Simulation summary

r2SCAN+rVV10 predicts that the point defect Cl_Sb in ordered AlSb0.5As0.5 (space group No. 115) (alloy with ordered site occupancies) has a distance from the Cl atom to its nearest neighbour, Al (charge 0) of 2.32 Å and a displacement of the Cl atom from the lattice site (charge 0) of 1.06 Å. HSE06 predicts that Cl on Sb's site in GaAlSb2 (space group P-4m2) (an ordered alloy) has a distance from the Cl atom to its nearest neighbour, Al (charge +2) of 2.41 Å, a displacement of the Cl atom from the lattice site (charge +2) of 0.46 Å, a distance from the Cl atom to its nearest neighbour, Al (charge 0) of 2.36 Å, a displacement of the Cl atom from the lattice site (charge 0) of 1.17 Å, a distance from the Cl atom to its nearest neighbour, Al (charge -1) of 2.34 Å and a displacement of the Cl atom from the lattice site (charge -1) of 1.28 Å.